First-principles data

According to PBEsol, orthorhombic NiSi(0 0 1) surface (Pnma, #62) (d_slab = 13.8 Å) has a surface energy of 2.15 J/m2. According to PBE, the (11-20) surface of Ba2N (R-3m) (6.0 Å film) has a surface energy of 0.31 J/m2. According to r2SCAN, P substituting for O (next to 1 Mg and 3 Mo) in Mg2Mo3O8 (P63mc) (1 in 16) (remark: doubtful: it includes the strain energy of another functional's geometry) has a substitution energy of 5.10 eV. According to r2SCAN, a freestanding sheet of α-OPb (P4/nmm, #129) (1 layer thick) has an electron affinity of 1.70 eV. According to PET-OMat-S+D3(BJ) (machine-learned potential), P incorporated on the S sublattice (site 3 of 3) in ordered WS1.5Se0.5 (P3m1, #156) (1-in-12 replacement) has a substitution energy of 1.43 eV. When InP (F-43m) is measured, the surface energy is 0.86 J/m² (single crystal, (110) face, indentation bend fracture). At the PBE+D4 level, wurtzite InP(11-20) surface (d_slab = 4.1 Å) (remark: doubtful: it includes the strain energy of another functional's geometry) shows a surface energy of 0.65 J/m2. At the PBEsol level, ordered Ga1.5Al0.5O3 (R3, #146) shows a formation energy of -2.25 eV/atom. According to WC, Ba2Cu3O8Y (P4/mmm, #123) has a density of states within about 0.4 eV of the Fermi level of 0.534 states/eV per atom. At the PBEsol level, Te incorporated on the I sublattice (site 4 of 4) in Ag4CsI6Rb (Amm2, #38) (Te doping level: 16.7%) shows a calculated widest gap near the Fermi level of 1.470 eV and a calculated gap between filled and empty levels of 0.063 eV. According to PBEsol, C2SiTa (P6_3mc, #186) has a formation energy of 0.12 eV/atom. At the LDA level, a freestanding sheet of InSbSe3 shows an electron affinity of 5.47 eV. At the revPBE level, ordered Si1.5Ge1.5N4 (Pm, #6) (remark: doubtful: it includes the strain energy of another functional's geometry) shows a formation energy of -0.32 eV/atom.